Calculated properties

According to r2SCAN meta-GGA, YPd4ZnAl2 in R-3m has an occupation n_3p per Al atom of 2.3 and a centroid of the occupied Al 3p PDOS (EF = 0) of -3.26 eV.
At the r2SCAN meta-GGA level, YScP2 in P4/mmm shows an occupation n_4d per Y atom of 2.1, an occupation n_3d per Sc atom of 1.7, an occupation n_3p per P atom of 4.0 and a centroid of the occupied P 3p PDOS (EF = 0) of -2.35 eV.
According to r²SCAN+rVV10, La3PdN in P2/m has an occupation n_5d per La atom of 1.9, a centroid of the occupied La 5d PDOS (EF = 0) of -1.86 eV, an occupation n_4f per La atom of 0.2, a centroid of the occupied La 4f PDOS (EF = 0) of -2.01 eV, an occupation n_4d per Pd atom of 9.2 and a centroid of the occupied Pd 4d PDOS (EF = 0) of -3.31 eV.
According to r2SCAN meta-GGA, SrRuOsP2 in I-4m2 has an occupation n_4d per Ru atom of 7.6, a centroid of the occupied Ru 4d PDOS (EF = 0) of -2.94 eV, an occupation n_5d per Os atom of 7.3, a centroid of the occupied Os 5d PDOS (EF = 0) of -3.21 eV, an occupation n_3p per P atom of 3.6 and a centroid of the occupied P 3p PDOS (EF = 0) of -4.75 eV.
At the r2SCAN meta-GGA level, Ti2PtAs2 in P63/mmc shows an occupation n_3d per Ti atom of 2.9, a centroid of the occupied Ti 3d PDOS (EF = 0) of -2.16 eV, an occupation n_5d per Pt atom of 8.8, a centroid of the occupied Pt 5d PDOS (EF = 0) of -4.76 eV, an occupation n_4s per As atom of 1.6 and a centroid of the occupied As 4s PDOS (EF = 0) of -12.48 eV.
According to r2SCAN meta-GGA, Y7Ga3N2 in Cmmm has an occupation n_4d per Y atom of 1.9, a centroid of the occupied Y 4d PDOS (EF = 0) of -2.19 eV, an occupation n_4s per Ga atom of 1.2, a centroid of the occupied Ga 4s PDOS (EF = 0) of -6.14 eV, an occupation n_4p per Ga atom of 2.5 and a centroid of the occupied Ga 4p PDOS (EF = 0) of -1.61 eV.
At the r2SCAN meta-GGA level, ordered ScHf2.5Zr2.5 in C2/m shows an occupation n_3d per Sc atom of 1.7, a centroid of the occupied Sc 3d PDOS (EF = 0) of -1.22 eV, an occupation n_5d per Hf atom of 3.0, a centroid of the occupied Hf 5d PDOS (EF = 0) of -1.44 eV, an occupation n_4d per Zr atom of 3.2 and a centroid of the occupied Zr 4d PDOS (EF = 0) of -1.34 eV.
According to r²SCAN+rVV10, CsGd2CuSeS3 in Cmcm has an occupation n_5p per Cs atom of 6.0, a normalized first moment of the occupied Cs 5p projected density of states about the VBM of -8.04 eV, an occupation n_5d per Gd atom of 1.9, an occupation n_4f per Gd atom of 7.1, a normalized first moment of the occupied Gd 4f projected density of states about the VBM of -4.90 eV and an occupation n_3d per Cu atom of 9.7.
According to r2SCAN meta-GGA, LaCuSn2 in Cmcm has an occupation n_5d per La atom of 2.2, a centroid of the occupied La 5d PDOS (EF = 0) of -2.41 eV, an occupation n_4f per La atom of 0.2, a centroid of the occupied La 4f PDOS (EF = 0) of -1.64 eV, an occupation n_3d per Cu atom of 9.7 and a centroid of the occupied Cu 3d PDOS (EF = 0) of -3.69 eV.
According to r2SCAN meta-GGA, CsNa3Hg in P21/m has an occupation n_5p per Cs atom of 6.0, a centroid of the occupied Cs 5p PDOS (EF = 0) of -10.74 eV, an occupation n_5d per Hg atom of 10 and a centroid of the occupied Hg 5d PDOS (EF = 0) of -7.53 eV.
At the r2SCAN meta-GGA level, Sr2NiIn2 in C2/m shows an occupation n_3d per Ni atom of 9.0, a centroid of the occupied Ni 3d PDOS (EF = 0) of -1.38 eV, an occupation n_5s per In atom of 1.5, a centroid of the occupied In 5s PDOS (EF = 0) of -5.35 eV, an occupation n_5p per In atom of 2.7 and a centroid of the occupied In 5p PDOS (EF = 0) of -1.69 eV.
At the r2SCAN meta-GGA level, ordered MgIn0.5Al0.5F4 in C2/m shows an occupation n_5s per In atom of 1.9, a normalized first moment of the occupied In 5s projected density of states about the VBM of -1.25 eV, an occupation n_5p per In atom of 0.4, a normalized first moment of the occupied In 5p projected density of states about the VBM of -4.61 eV, an occupation n_3p per Al atom of 0.5 and a normalized first moment of the occupied Al 3p projected density of states about the VBM of -5.89 eV.
According to r²SCAN+rVV10, CaGeSe2 in P21/m has an occupation n_4s per Ge atom of 1.9, a normalized first moment of the occupied Ge 4s projected density of states about the VBM of -6.95 eV, an occupation n_4p per Ge atom of 1.9, an occupation n_4p per Se atom of 4.9 and a normalized first moment of the occupied Se 4p projected density of states about the VBM of -2.75 eV.
At the r²SCAN+rVV10 level, Rb4ScU3S8 in R-3m shows an occupation n_3p per S atom of 4.8 and a centroid of the occupied S 3p PDOS (EF = 0) of -4.03 eV.
At the r²SCAN+rVV10 level, C10H6Br4Cl2CuN2 in C2/c shows an occupation n_1s per H atom of 0.7, a normalized first moment of the occupied H 1s projected density of states about the VBM of -6.16 eV, an occupation n_4p per Br atom of 5.0, a normalized first moment of the occupied Br 4p projected density of states about the VBM of -2.38 eV, an occupation n_3p per Cl atom of 5.6 and a normalized first moment of the occupied Cl 3p projected density of states about the VBM of -1.38 eV.
According to r2SCAN meta-GGA, Nd2InGe2 in P4/mbm has an occupation n_5d per Nd atom of 2.2, a centroid of the occupied Nd 5d PDOS (EF = 0) of -2.31 eV, an occupation n_5s per In atom of 1.2, a centroid of the occupied In 5s PDOS (EF = 0) of -5.46 eV, an occupation n_5p per In atom of 1.9 and a centroid of the occupied In 5p PDOS (EF = 0) of -2.79 eV.
According to r2SCAN meta-GGA, Sr2MgNi3As4 in P-4m2 has an occupation n_3d per Ni atom of 8.9, a centroid of the occupied Ni 3d PDOS (EF = 0) of -1.79 eV, an occupation n_4s per As atom of 1.7, a centroid of the occupied As 4s PDOS (EF = 0) of -11.34 eV, an occupation n_4p per As atom of 4.2 and a centroid of the occupied As 4p PDOS (EF = 0) of -3.51 eV.
According to r2SCAN meta-GGA, NbFeGe in P-62m has an occupation n_4p per Ge atom of 3.1 and a centroid of the occupied Ge 4p PDOS (EF = 0) of -4.13 eV.
According to r²SCAN+rVV10, Ba2SbTe5 in I4mm has an occupation n_5p per Ba atom of 6.0, a centroid of the occupied Ba 5p PDOS (EF = 0) of -13.81 eV, an occupation n_5s per Sb atom of 1.8, a centroid of the occupied Sb 5s PDOS (EF = 0) of -9.51 eV, an occupation n_5p per Sb atom of 3.0 and an occupation n_5s per Te atom of 1.9.
At the r²SCAN+rVV10 level, C8H8CoN4O2S2 in P21/c shows an occupation n_3d per Co atom of 7.3, a normalized first moment of the occupied Co 3d projected density of states about the VBM of -2.13 eV, an occupation n_2p per C atom of 2.6, a normalized first moment of the occupied C 2p projected density of states about the VBM of -5.85 eV, an occupation n_2p per O atom of 4.6 and a normalized first moment of the occupied O 2p projected density of states about the VBM of -4.22 eV.
According to r²SCAN+rVV10, Ba8Pt3Cu in R-3m has an occupation n_5p per Ba atom of 6.0, a centroid of the occupied Ba 5p PDOS (EF = 0) of -14.26 eV, an occupation n_5d per Pt atom of 9.5, a centroid of the occupied Pt 5d PDOS (EF = 0) of -3.07 eV, an occupation n_3d per Cu atom of 9.9 and a centroid of the occupied Cu 3d PDOS (EF = 0) of -3.07 eV.
According to r2SCAN meta-GGA, PrP2 in P21/c has an occupation n_5d per Pr atom of 2.1, a centroid of the occupied Pr 5d PDOS (EF = 0) of -3.06 eV, an occupation n_3p per P atom of 3.6 and a centroid of the occupied P 3p PDOS (EF = 0) of -3.19 eV.
At the r2SCAN meta-GGA level, ZrMn5Ga7 in Imm2 shows an occupation n_4d per Zr atom of 3.1, a centroid of the occupied Zr 4d PDOS (EF = 0) of -2.26 eV, an occupation n_3d per Mn atom of 5.8, a centroid of the occupied Mn 3d PDOS (EF = 0) of -2.50 eV, an occupation n_4s per Ga atom of 1.2 and a centroid of the occupied Ga 4s PDOS (EF = 0) of -6.77 eV.
At the r2SCAN meta-GGA level, Ti2MnGa in P4/mmm shows an occupation n_4p per Ga atom of 2.6 and a centroid of the occupied Ga 4p PDOS (EF = 0) of -3.17 eV.